Nb8V intermetallic [I4/mmm], tungsten substitutional on niobium (14-fold site), 4.17% W; GGA-PBEsol; electronic density of states near the Fermi level (within about 0.4 eV): 1.373 states/eV per atom
KInP [C2/m], Na substituting for K, 1 in 12; r²SCAN; unit-cell edge length a: 10.92 Å; lattice constant b: 4.220 Å; c-axis length: 7.657 Å; average distance from the dopant site to its 4 nearest neighbors: 3.183 Å; change in average atomic volume: -1.026 %